According to rev-vdW-DF2, CH₃CH(CH₃)OH* decomposition to CH₃CH(CH₃)O* and H* on the (0001) face of ruthenium carrying 2.5 acetylacetonate groups per square nanometer (1.59 nm² cell, acac: acetylacetonate) (remark: the barrier may be too high, as the path starts above the reactants' lowest state) has a O-H distance in the transition state (breaking bond) of 1.42 Å, a magnitude of the transition state's imaginary frequency (rigid slab) of 1135 cm-1, a net Bader charge on the adsorbate in the transition state of -0.38 e and a zero-point correction to the forward barrier of -0.26 eV.

According to rev-vdW-DF2, the surface reaction CH₃CH₂OH_ads → CH₃CH₂O_ads + H_ads on Mo(110) with 10.7 × 10¹⁴ cm⁻² of preadsorbed O (1.12 nm² cell) (remark: the layer has a lower arrangement that the search missed) has a O-H distance in the transition state (breaking bond) of 1.29 Å, a magnitude of the transition state's imaginary frequency (rigid slab) of 1453 cm-1, a net Bader charge on the adsorbate in the transition state of -0.30 e and a zero-point correction to the forward barrier of -0.19 eV.